Relaxed structures from a DFT study of Si on In's site next to a vacancy of In in InGaAs2 (P-4m2)

They can include metastable forms and reference structures, such as a clean host or a free molecule. Learned potentials proposed many of the starting structures, and made any amorphous part.

A periodic cell (As128Ga64In62Si, net moment 2 μB), relaxed in HSE06:
255
Lattice="-16.6389 0 11.8529 16.6389 0 11.8529 0 16.6389 -11.8529" pbc="T T T"
As 0.034 14.537 -10.258
As -2.083 16.628 -7.523
As 2.086 16.629 -7.526
In 0.032 12.504 -5.962
In 0.001 8.328 -5.928
In -4.162 12.482 -5.924
In -4.167 16.628 -5.923
In 0 16.634 -5.932
As -0.001 6.24 -4.333
As -4.176 10.404 -4.325
As 0.002 10.421 -4.348
As 4.159 10.413 -4.336
As -8.403 14.558 -4.252
As -4.193 14.554 -4.317
As -0.01 14.558 -4.33
As 4.159 14.557 -4.336
As 8.328 14.558 -4.33
Ga -2.085 6.242 -2.963
Ga 2.077 6.248 -2.966
Ga -2.086 10.41 -2.973
Ga 2.076 10.407 -2.97
Ga -2.101 14.557 -2.963
Ga 2.077 14.562 -2.966
Ga 6.241 14.562 -2.967
Ga -6.286 14.544 -2.947
As -2.086 8.326 -1.601
As 2.077 8.324 -1.597
As -6.352 12.473 -1.57
As -2.124 12.48 -1.59
As 2.068 12.482 -1.594
As 6.25 12.482 -1.594
As -6.298 16.632 -1.584
As -14.374 16.614 -1.444
As -10.586 16.614 -1.444
In -4.166 4.158 0.006
In -0.011 4.157 0.001
In -4.17 8.32 -0.003
In -0.007 8.321 -0.004
In 4.159 8.294 -0.004
In -8.531 12.477 -0.032
In -4.23 12.478 -0.003
In -0.026 12.482 -0.006
In 4.159 12.472 -0.005
In 8.344 12.482 -0.006
In -16.584 16.617 0.028
In -8.376 16.617 0.028
In -4.195 16.635 0
In 12.514 16.635 0
Si -12.48 16.574 0.07
As -12.48 14.508 1.276
As -4.169 2.074 1.601
As -0.012 2.075 1.592
As -8.323 6.243 1.595
As -4.169 6.24 1.6
As -0.009 6.238 1.59
As 4.159 6.194 1.583
As 8.327 6.238 1.59
As -12.48 10.399 1.603
As -8.333 10.411 1.584
As -4.164 10.402 1.597
As -0.006 10.402 1.59
As 4.159 10.385 1.588
As 8.324 10.402 1.59
As 12.482 10.402 1.597
As -8.354 14.536 1.595
As -4.171 14.556 1.597
As -0.007 14.56 1.591
As 4.159 14.559 1.588
As 8.326 14.56 1.591
As 12.489 14.556 1.597
Ga -14.446 14.634 2.842
Ga -10.514 14.634 2.841
Ga 2.077 2.025 2.929
Ga 2.075 6.224 2.949
Ga 6.243 6.224 2.949
Ga -6.251 2.072 2.977
Ga -2.091 2.074 2.969
Ga -6.251 6.236 2.974
Ga -2.086 6.242 2.966
Ga 10.404 6.242 2.966
Ga -10.401 6.256 2.962
Ga -14.564 10.441 2.963
Ga -10.395 10.441 2.963
Ga -6.249 10.407 2.954
Ga -2.078 10.408 2.97
Ga 2.076 10.397 2.956
Ga 6.242 10.397 2.956
Ga 10.397 10.408 2.97
Ga -6.259 14.549 2.952
Ga 14.577 14.549 2.953
Ga -2.082 14.557 2.968
Ga 2.078 14.556 2.956
Ga 6.24 14.556 2.956
Ga 10.401 14.557 2.968
As 2.1 4.125 4.287
As 6.218 4.125 4.287
As -2.085 4.157 4.331
As -10.409 8.339 4.328
As -6.243 8.325 4.33
As -2.076 8.325 4.335
As 2.075 8.306 4.312
As 6.243 8.306 4.312
As 10.395 8.325 4.335
As -14.531 12.55 4.275
As -10.429 12.549 4.275
As -6.243 12.479 4.333
As -2.066 12.488 4.349
As 2.078 12.479 4.326
As 6.24 12.479 4.326
As 10.384 12.488 4.349
As 14.561 12.479 4.333
As -10.407 16.629 4.327
As -6.238 16.628 4.33
As -6.257 4.15 4.35
As -2.06 16.629 4.353
As 10.379 16.629 4.353
In 4.159 0.006 5.927
In 0.015 4.142 5.9
In 4.159 4.146 5.914
In 8.303 4.142 5.9
In -12.48 4.165 5.928
In -4.165 4.155 5.931
In 12.483 4.155 5.931
In -12.48 8.328 5.931
In -8.322 8.328 5.925
In -4.159 8.326 5.927
In 0.011 8.327 5.93
In 4.159 8.302 5.897
In 8.307 8.327 5.93
In 12.477 8.326 5.927
In -12.48 12.485 5.903
In -8.352 12.504 5.891
In -4.158 12.482 5.929
In 4.159 12.466 5.922
In -8.321 16.634 5.921
In -4.154 16.628 5.93
In -8.341 4.136 5.955
In 0.021 12.497 5.957
In 8.297 12.497 5.957
In 0.027 16.615 5.961
In 8.291 16.615 5.961
As -12.48 2.075 7.522
As -4.174 2.072 7.525
As -0.003 2.077 7.517
As 4.159 2.079 7.525
As 8.321 2.077 7.517
As 12.492 2.072 7.525
As -12.48 6.243 7.523
As -8.32 6.24 7.52
As -4.158 6.241 7.518
As 0.007 6.227 7.5
As 4.159 6.229 7.503
As 8.312 6.227 7.5
As 12.476 6.241 7.518
As -8.323 10.421 7.505
As -4.144 10.404 7.528
As 0.026 10.407 7.533
As 4.159 10.37 7.483
As 8.292 10.407 7.533
As -4.128 14.554 7.536
As 4.159 14.565 7.498
As -8.365 2.049 7.57
As 0.082 14.558 7.6
Ga -6.256 2.07 8.899
Ga -2.088 2.079 8.887
Ga 2.077 2.081 8.891
Ga 6.242 2.081 8.891
Ga 10.406 2.079 8.887
Ga -10.397 6.248 8.887
Ga -6.236 6.242 8.89
Ga -2.072 6.239 8.881
Ga 2.081 6.239 8.877
Ga 6.237 6.24 8.877
Ga 10.39 6.239 8.881
Ga -10.397 10.407 8.883
Ga -6.234 10.41 8.88
Ga -2.053 10.406 8.894
Ga 10.371 10.406 8.894
Ga 2.12 10.455 8.904
Ga 6.198 10.456 8.904
Ga -2.035 14.544 8.906
Ga -6.22 14.557 8.89
Ga -14.503 2.062 8.95
Ga -10.456 2.062 8.95
Ga 2.193 14.465 8.992
Ga 6.125 14.464 8.993
As 2.075 8.328 10.225
As 6.243 8.328 10.225
As -2.105 0 10.259
As 2.072 0.002 10.259
As 6.246 0.002 10.259
As 10.423 0 10.259
As -14.566 4.167 10.262
As -10.393 4.167 10.262
As -6.235 4.158 10.257
As -2.079 4.16 10.255
As 2.079 4.164 10.255
As 6.239 4.164 10.255
As 10.398 4.16 10.255
As 14.553 4.158 10.257
As -10.397 8.324 10.256
As -6.235 8.326 10.252
As -2.067 8.318 10.256
As 10.386 8.318 10.256
As -6.197 12.48 10.263
As -1.969 12.473 10.283
As -2.023 16.632 10.269
As 2.448 12.424 10.379
As 5.869 12.423 10.38
In -0.015 0 11.848
In 4.159 0.006 11.849
In 8.334 0 11.849
In -12.48 4.116 11.831
In -8.313 8.321 11.849
In 0.019 8.324 11.85
In 8.3 8.324 11.85
In 4.159 8.357 11.799
In 0.21 12.477 11.821
In -8.31 4.157 11.854
In -4.154 4.158 11.859
In 0.001 4.163 11.852
In 4.159 4.183 11.851
In 8.318 4.163 11.852
In -4.151 8.32 11.85
In -4.091 12.478 11.85
As -12.48 1.917 13.315
As -8.308 2.075 13.445
As -0.001 2.081 13.446
As 4.159 2.093 13.444
As 8.319 2.081 13.446
As 0.003 6.243 13.448
As 4.159 6.28 13.442
As 0.012 10.411 13.437
As -4.152 2.074 13.454
As -4.152 6.24 13.453
Ga -10.398 2.025 14.782
Ga -6.23 2.074 14.822
Ga -2.069 2.072 14.83
Ga 2.079 2.085 14.812
Ga 6.239 2.085 14.812
Ga -2.07 6.236 14.827
Ga 2.081 6.256 14.815
Ga -2.072 10.407 14.807
As 2.077 0.001 16.178
As 6.241 0.001 16.178
As -2.064 4.15 16.203
As -6.236 4.157 16.184
As 2.082 4.166 16.185
As 6.236 4.166 16.185
As -2.077 8.325 16.183
As 2.088 8.339 16.181
In 4.159 0.002 17.765
In 0.021 4.136 17.808
As 0.044 2.049 19.423
Ga -2.064 2.07 20.752

A periodic cell (As128Ga64In62Si, charge -1, net moment 1 μB), relaxed in HSE06:
255
Lattice="-16.6389 0 11.8529 16.6389 0 11.8529 0 16.6389 -11.8529" pbc="T T T"
As 0.041 14.531 -10.257
As -2.079 16.626 -7.522
As 2.091 16.62 -7.531
In 0.052 12.5 -5.975
In -4.155 12.48 -5.927
In -8.343 16.619 -5.897
In -4.164 16.627 -5.922
In 0.008 16.632 -5.934
As 0.004 10.421 -4.351
As -0.002 6.244 -4.333
As -4.176 10.405 -4.325
As 4.159 10.415 -4.347
As -8.395 14.564 -4.261
As -4.192 14.552 -4.317
As -0.007 14.554 -4.334
As 4.159 14.558 -4.334
As 8.325 14.554 -4.334
Ga -2.083 6.242 -2.964
Ga 2.077 6.246 -2.965
Ga -2.082 10.41 -2.977
Ga 2.081 10.408 -2.977
Ga -2.097 14.556 -2.966
Ga 2.078 14.565 -2.966
Ga 6.24 14.565 -2.967
Ga -6.286 14.54 -2.945
As -2.088 8.326 -1.6
As 2.076 8.326 -1.598
As -6.365 12.471 -1.565
As -2.127 12.48 -1.59
As 2.068 12.483 -1.595
As 6.25 12.483 -1.595
As -6.3 16.63 -1.582
As -14.373 16.616 -1.447
As -10.587 16.616 -1.447
In -4.168 4.16 0.006
In -0.011 4.155 0.004
In -4.175 8.323 -0.003
In -0.008 8.322 -0.005
In 4.159 8.298 -0.004
In -8.554 12.458 -0.023
In -4.237 12.476 -0.006
In -0.027 12.481 -0.008
In 4.159 12.475 -0.006
In 8.345 12.481 -0.008
In -16.578 16.611 0.03
In -8.382 16.611 0.03
In -4.197 16.634 0.001
In 12.515 16.634 0.001
Si -12.48 16.58 0.074
As -12.48 14.504 1.255
As -12.48 10.75 1.417
As -4.167 2.075 1.602
As -0.011 2.072 1.593
As -4.172 6.241 1.601
As -0.01 6.238 1.59
As 4.159 6.2 1.585
As 8.328 6.238 1.59
As -8.333 6.252 1.596
As -8.38 10.403 1.606
As -4.177 10.402 1.599
As -0.01 10.402 1.591
As 4.159 10.387 1.589
As 8.328 10.402 1.591
As 12.495 10.402 1.599
As -8.362 14.53 1.595
As -4.175 14.554 1.597
As -0.009 14.56 1.591
As 4.159 14.561 1.588
As 8.327 14.56 1.591
As 12.493 14.554 1.597
Ga -14.434 14.606 2.846
Ga -10.526 14.606 2.845
Ga 2.079 2.023 2.933
Ga -14.413 10.4 2.893
Ga -10.546 10.401 2.892
Ga -6.281 10.406 2.943
Ga -6.25 2.075 2.976
Ga -2.088 2.074 2.972
Ga -6.261 6.24 2.971
Ga -2.088 6.243 2.967
Ga 2.074 6.225 2.952
Ga 6.244 6.225 2.952
Ga 10.407 6.243 2.967
Ga -10.417 6.256 2.971
Ga -2.088 10.408 2.968
Ga 2.074 10.397 2.957
Ga 6.244 10.397 2.958
Ga 10.406 10.408 2.968
Ga -6.267 14.545 2.951
Ga 14.585 14.545 2.951
Ga -2.085 14.556 2.967
Ga 2.077 14.555 2.957
Ga 6.241 14.555 2.957
Ga 10.403 14.556 2.967
As 2.101 4.125 4.291
As 6.217 4.125 4.291
As -6.258 4.153 4.35
As -2.082 4.159 4.335
As -10.412 8.339 4.324
As -6.249 8.328 4.329
As -2.078 8.326 4.337
As 2.075 8.307 4.315
As 6.243 8.306 4.315
As 10.396 8.326 4.337
As -14.524 12.516 4.258
As -10.436 12.516 4.258
As -6.252 12.477 4.332
As -2.069 12.487 4.35
As 2.077 12.478 4.328
As 6.241 12.478 4.328
As 10.387 12.487 4.35
As 14.569 12.477 4.332
As -10.412 16.62 4.322
As -6.241 16.626 4.331
As -2.065 16.631 4.35
As 10.383 16.631 4.35
In 4.159 0.006 5.929
In 0.018 4.15 5.908
In 8.3 4.15 5.909
In -12.48 4.166 5.93
In -4.166 4.157 5.931
In 4.159 4.154 5.921
In 12.484 4.157 5.931
In -16.623 8.329 5.916
In -12.48 8.319 5.923
In -8.337 8.329 5.916
In -4.166 8.328 5.924
In 0.01 8.33 5.935
In 4.159 8.306 5.904
In 8.309 8.33 5.935
In 12.484 8.328 5.924
In -12.48 12.494 5.889
In -8.373 12.5 5.878
In -4.166 12.48 5.925
In 4.159 12.466 5.926
In -8.329 16.632 5.919
In -4.157 16.627 5.931
In -8.343 4.138 5.957
In 0.019 12.494 5.96
In 8.299 12.494 5.96
In 0.022 16.619 5.956
As -12.48 2.077 7.522
As -4.174 2.073 7.526
As -0.001 2.077 7.518
As 4.159 2.082 7.527
As 8.319 2.077 7.517
As 12.492 2.073 7.525
As -12.48 6.243 7.528
As -8.319 6.244 7.52
As -4.158 6.243 7.519
As 0.015 6.234 7.511
As 4.159 6.235 7.511
As 8.304 6.234 7.511
As 12.476 6.243 7.519
As -8.325 10.421 7.502
As -4.145 10.405 7.528
As 0.03 10.407 7.54
As 4.16 10.373 7.488
As 8.288 10.407 7.54
As -4.129 14.552 7.536
As 4.159 14.574 7.49
As -8.364 2.05 7.571
As 0.075 14.564 7.591
Ga -6.257 2.068 8.901
Ga -2.086 2.081 8.889
Ga 2.078 2.089 8.895
Ga 6.24 2.089 8.895
Ga 10.404 2.08 8.888
Ga -10.397 6.246 8.888
Ga -6.238 6.242 8.889
Ga -2.07 6.243 8.882
Ga 10.389 6.243 8.882
Ga 2.09 6.264 8.901
Ga 6.229 6.265 8.901
Ga -10.402 10.408 8.876
Ga -6.239 10.41 8.876
Ga -2.052 10.407 8.896
Ga 2.125 10.447 8.923
Ga 6.194 10.449 8.924
Ga 10.37 10.407 8.896
Ga -2.035 14.54 8.908
Ga -6.224 14.556 8.887
Ga -14.503 2.06 8.953
Ga -10.457 2.06 8.953
Ga 2.187 14.466 8.98
Ga 6.132 14.464 8.98
As -2.105 0 10.259
As 2.073 0.005 10.26
As 6.246 0.005 10.26
As 10.423 0 10.259
As -14.567 4.167 10.264
As -10.392 4.167 10.264
As -6.234 4.157 10.259
As -2.077 4.163 10.256
As 2.082 4.171 10.259
As 6.236 4.172 10.259
As 10.395 4.162 10.256
As 14.552 4.157 10.259
As -10.397 8.326 10.255
As -6.233 8.326 10.253
As -2.062 8.319 10.258
As 2.12 8.336 10.265
As 6.198 8.337 10.265
As 10.38 8.319 10.258
As -6.194 12.48 10.263
As -1.956 12.471 10.288
As -2.021 16.63 10.271
As 2.456 12.443 10.366
As 5.857 12.442 10.368
In -0.015 0.004 11.85
In 8.334 0.004 11.85
In -12.48 4.121 11.832
In -8.313 8.322 11.848
In 0.034 8.34 11.847
In 8.284 8.341 11.847
In -4.084 12.476 11.847
In 0.231 12.458 11.832
In 4.159 0.014 11.853
In -8.31 4.155 11.857
In -4.153 4.16 11.859
In 0.004 4.174 11.856
In 4.159 4.208 11.862
In 8.314 4.174 11.856
In -4.146 8.323 11.85
In 4.159 8.501 11.95
As -12.48 1.927 13.316
As -8.31 2.072 13.446
As -0.002 2.085 13.445
As 4.159 2.102 13.442
As 8.32 2.085 13.445
As 0.012 6.252 13.449
As 4.159 6.301 13.438
As -4.154 2.075 13.455
As -4.149 6.241 13.454
As 0.059 10.403 13.459
Ga -10.4 2.022 14.786
Ga -6.233 2.074 14.825
Ga -2.07 2.075 14.829
Ga 2.08 2.086 14.813
Ga 6.238 2.086 14.813
Ga -2.06 6.24 14.824
Ga 2.096 6.256 14.824
Ga -2.041 10.406 14.796
As 2.075 0.001 16.175
As 6.243 0.001 16.175
As -6.239 4.159 16.188
As -2.063 4.153 16.203
As 2.081 4.161 16.187
As 6.237 4.161 16.187
As -2.072 8.328 16.182
As 2.091 8.339 16.177
In 4.159 0.006 17.76
In 0.022 4.138 17.81
As 0.043 2.051 19.424
Ga -2.064 2.068 20.754

A periodic cell (As128Ga64In62Si, charge -2), relaxed in HSE06:
255
Lattice="-16.6389 0 11.8529 16.6389 0 11.8529 0 16.6389 -11.8529" pbc="T T T"
As -0.042 14.913 -10.474
Ga -1.964 14.562 -8.971
Ga 1.912 14.628 -9.023
In 0.014 12.491 -5.967
In 4.134 12.498 -5.959
In 0.001 8.31 -5.921
In -4.144 12.485 -5.938
As -0.003 6.231 -4.325
As -4.156 10.403 -4.335
As 0.007 10.411 -4.348
As 4.153 10.415 -4.348
As -8.353 14.582 -4.292
As -4.167 14.564 -4.332
As -0.002 14.562 -4.345
As 4.154 14.564 -4.339
As 8.319 14.563 -4.334
Ga -2.072 10.394 -2.968
Ga 2.077 10.396 -2.967
Ga 6.232 10.409 -2.974
Ga -6.246 14.558 -2.962
Ga -2.08 14.556 -2.971
Ga 2.071 14.56 -2.971
Ga 6.236 14.564 -2.97
Ga 10.415 14.577 -2.966
Ga -2.076 6.199 -2.935
Ga 2.068 6.211 -2.942
As -2.078 8.311 -1.598
As 2.075 8.313 -1.596
As -6.238 12.475 -1.595
As -2.077 12.477 -1.596
As 2.079 12.478 -1.596
As 6.24 12.483 -1.596
In -4.155 8.306 0.006
In -0.004 8.285 0.008
In 4.153 8.284 0.002
In 8.319 8.327 -0.002
In -8.321 12.473 -0.005
In -4.156 12.476 0.003
In 0.001 12.472 0.006
In 4.16 12.468 0.001
In 8.329 12.487 -0.004
In 12.507 12.513 0.001
In -0.021 3.992 0.098
As -0.041 1.726 1.379
As -12.516 14.743 1.449
As -4.128 2.049 1.592
As -8.319 6.234 1.597
As -4.158 6.223 1.596
As -0.008 6.191 1.579
As 4.148 6.182 1.584
As 8.318 6.243 1.595
As -8.321 10.396 1.595
As -4.153 10.397 1.601
As 0 10.385 1.596
As 4.157 10.38 1.595
As 8.32 10.406 1.597
As 12.481 10.416 1.596
As -12.491 10.458 1.584
As -8.313 14.553 1.591
As -4.153 14.559 1.6
As 0.003 14.558 1.6
As 4.162 14.555 1.594
As 8.33 14.564 1.596
As 12.511 14.59 1.592
Ga 1.912 2.011 2.829
Ga -6.204 2.071 2.944
Ga -1.963 2.076 2.88
Ga -10.432 14.616 2.89
Ga 10.435 14.568 2.944
Ga -10.401 6.243 2.965
Ga -6.234 6.229 2.969
Ga -2.071 6.232 2.968
Ga 2.058 6.213 2.957
Ga 6.225 6.221 2.951
Ga 10.402 6.239 2.965
Ga -14.581 10.426 2.957
Ga -10.414 10.418 2.951
Ga -6.237 10.4 2.965
Ga -2.071 10.411 2.983
Ga 2.077 10.396 2.972
Ga 6.238 10.396 2.966
Ga 10.405 10.41 2.969
Ga 14.568 10.407 2.968
Ga -6.233 14.559 2.968
Ga -2.072 14.566 2.984
Ga 2.085 14.563 2.973
Ga 6.248 14.56 2.96
As -2.085 0 4.301
As 2.069 0 4.304
As -6.245 4.145 4.34
As -2.075 4.143 4.312
As 2.086 4.098 4.261
As 6.208 4.114 4.28
As -10.407 8.333 4.326
As -6.237 8.318 4.333
As -2.079 8.322 4.334
As 2.077 8.306 4.325
As 6.232 8.306 4.327
As 10.401 8.322 4.333
As -14.553 12.541 4.261
As -10.431 12.525 4.28
As -6.235 12.48 4.336
As 2.075 12.481 4.342
As 6.234 12.481 4.338
As 10.394 12.495 4.34
As 14.563 12.495 4.312
As -2.06 12.492 4.36
In -8.317 0 5.927
In -4.134 0 5.907
In -0.016 0 5.891
In 4.126 0 5.905
In -12.485 4.149 5.942
In -8.327 4.141 5.943
In 0.014 4.148 5.885
In 4.133 4.142 5.894
In 8.294 4.136 5.895
In 12.486 4.14 5.946
In -4.144 4.154 5.914
In -12.488 8.319 5.927
In -8.323 8.325 5.921
In -4.156 8.328 5.933
In 0 8.329 5.932
In 4.151 8.32 5.927
In 8.316 8.314 5.921
In 12.483 8.311 5.933
In -8.345 12.504 5.895
In -4.153 12.5 5.946
In 4.154 12.491 5.942
In 8.312 12.498 5.943
In 0.02 12.533 5.986
As -12.503 2.071 7.546
As -4.167 2.076 7.521
As -0.003 2.077 7.508
As 4.154 2.076 7.514
As 8.319 2.077 7.519
As 12.503 2.071 7.544
As -12.489 6.239 7.527
As -8.32 6.241 7.519
As -4.156 6.237 7.517
As 0.007 6.228 7.505
As 4.153 6.224 7.505
As 8.31 6.222 7.503
As 12.483 6.232 7.529
As -8.329 10.417 7.503
As -4.156 10.407 7.528
As -0.003 10.408 7.528
As 4.15 10.4 7.527
As 8.319 10.398 7.519
As -4.135 14.568 7.544
As 4.136 14.568 7.546
As -8.353 2.057 7.561
As 0.036 14.592 7.607
Ga -10.455 2.079 8.924
Ga -6.246 2.081 8.891
Ga -2.08 2.083 8.882
Ga 2.071 2.08 8.882
Ga 6.235 2.075 8.883
Ga 10.414 2.062 8.887
Ga -10.404 6.246 8.884
Ga -6.235 6.248 8.888
Ga -2.072 6.246 8.885
Ga 2.077 6.244 8.886
Ga 6.232 6.231 8.879
Ga 10.396 6.218 8.884
Ga -6.243 10.421 8.884
Ga -2.077 10.441 8.918
Ga 2.068 10.429 8.91
Ga 6.235 10.393 8.884
Ga 10.404 10.391 8.888
Ga 6.184 14.56 8.924
Ga -14.519 1.966 9.033
Ga -2.072 14.695 8.988
Ga 2.12 14.673 9.033
As -6.277 0 10.264
As -2.092 0 10.257
As 2.079 0 10.258
As 6.259 0 10.261
As 10.467 0 10.276
As -14.608 4.138 10.275
As 10.409 4.148 10.259
As 14.584 4.121 10.264
As -10.406 4.171 10.263
As -6.238 4.165 10.258
As -2.077 4.163 10.257
As 2.079 4.162 10.257
As 6.24 4.157 10.257
As -10.404 8.326 10.254
As -6.239 8.331 10.255
As -2.078 8.328 10.255
As 2.075 8.327 10.257
As 6.235 8.313 10.255
As 10.4 8.308 10.255
As -6.229 12.491 10.259
As -2.055 12.519 10.264
As 2.031 12.501 10.275
As 6.233 12.469 10.263
As -10.554 0 10.393
As -14.62 0 10.608
Si -12.542 0 11.786
In 4.169 0 11.85
In 8.367 0 11.842
In 12.67 0 11.774
In -12.514 4.097 11.82
In -8.321 4.167 11.848
In 8.329 4.152 11.849
In 4.125 12.543 11.82
In -8.357 0 11.872
In -4.179 0 11.854
In -0.006 0 11.854
In 12.507 4.126 11.854
In -4.156 4.163 11.856
In 0.001 4.168 11.859
In 4.16 4.171 11.854
In -4.155 8.333 11.859
In 8.319 8.313 11.85
In -0.004 8.354 11.861
In 4.152 8.356 11.855
In -0.021 12.646 11.951
As -12.516 1.897 13.302
As -8.313 2.086 13.444
As 4.162 2.084 13.447
As 8.33 2.076 13.449
As 0 6.254 13.449
As 4.157 6.26 13.447
As -0.008 10.448 13.433
As -4.153 2.08 13.453
As 0.002 2.082 13.452
As -4.153 6.242 13.454
Ga -10.432 2.023 14.743
Ga -6.233 2.08 14.821
Ga -2.072 2.073 14.836
Ga 2.085 2.077 14.826
Ga 6.248 2.079 14.812
Ga -2.071 6.228 14.836
Ga 2.077 6.243 14.825
As -10.411 0 16.177
As -6.235 0 16.186
As -2.066 0 16.211
As 2.078 0 16.198
As 6.238 0 16.187
As 10.401 0 16.188
As -2.06 4.147 16.213
As -6.235 4.159 16.189
As 2.075 4.158 16.195
As 6.234 4.158 16.191
As -2.079 8.317 16.187
As 2.077 8.334 16.178
In -8.324 0 17.772
In -4.16 0 17.8
In 0.014 0 17.833
In 4.164 0 17.794
In 0.02 4.107 17.839
As 0.036 2.047 19.46
Ga -2.072 1.945 20.841
As -1.721 0 22.303
